hydrogenated amorphous silicon carbonitride (SiCN:H) with 21% H (modelled as Si46N32C26H28), reaction Si-C + H2 → Si-H + H-C of one molecule with one Si-C bond, at one 2.09 Å bond picked for a low transition state, with the attacked Si bonded to 2 N and 2 C, and the leaving C to 1 H and 3 Si at angles of 101°, 111° and 129° to the bond, with the molecule beside it, before it reacts / r2SCAN+rVV10 (remark: the glass is a bond-switching model) / d(Si–C) between the attacked and leaving atoms 2.09 Å / r(Si_attacked–H_mol) for the molecule's attacking atom 2.26 Å / distance between the attacking H of the molecule and the transferred H 0.75 Å / C···H distance (leaving atom to transferred atom) 2.54 Å
Si32C16O48H32 supercell representing OSG (SiCOH) with one CH2 bridge per three oxygen bridges, reaction Si-C + H2S → Si-SH + H-C of one molecule with one Si-C bond, at one 1.9 Å bond picked for a low product, with the attacked Si bonded to 1 O and 3 C, and the leaving C to 2 H and 2 Si at angles of 108°, 109° and 117° to the bond, in the product / r2SCAN+rVV10 (remark: the glass is a bond-switching model) / d(Si–C) between the attacked and leaving atoms 3.70 Å / Si–S distance (attacked atom to the molecule's S) 2.13 Å / S(molecule)–H(transferred) distance 3.31 Å / C···H distance (leaving atom to transferred atom) 1.09 Å
organosilicate glass (SiCOH) with one methyl group to each Si (modelled as Si22C22O33H66), reaction Si-CH3 + H2S → Si-SH + CH4 of one molecule with one Si-CH3 bond, at one 1.84 Å bond picked as typical, with the attacked Si bonded to O at 1.62, O at 1.63, O at 1.63 and C at 1.84 Å, and the leaving C to 3 H and 1 Si at angles of 111°, 111° and 111° to the bond, with the molecule beside it, before it reacts / r2SCAN+rVV10 (remark: the glass is a bond-switching model) / d(Si–C) between the attacked and leaving atoms 1.84 Å / Si–S distance (attacked atom to the molecule's S) 4.57 Å / S(molecule)–H(transferred) distance 1.35 Å / C···H distance (leaving atom to transferred atom) 4.41 Å